Calculated properties

Bi₂RbIF₆ [C2, monoclinic] by r²SCAN+rVV10 → total magnetic moment per atom 0.00 Bohr magnetons per atom
cubic BiLi₃ [Fm3̄m, cubic], start: HSE06 by G0W0@HSE06 → minimum direct G0W0 band gap (HSE06 starting point) 2.01 eV, G0W0 offset of the lowest direct gap above the band gap (HSE06 starting point) 0.79 eV